Calculations on Ag1 F6 Ru1 (space group R-3) with PBEsol yield a maximum local spin moment of 1.973 μ_B.
Calculations on MnNF (space group Pmn21) (at 2 GPa) with PBEsol+U yield a maximum local spin moment of 2.840 μ_B.
With r²SCAN, we obtain for O8 Ti3 V1 (space group Immm) a maximum local spin moment of 0.972 μ_B.
Calculations on Cr1 O4 Sc1 (space group I41/amd) (magnetic ordering: ferromagnetic) with HSE06 yield a maximum local spin moment of 1.001 μ_B.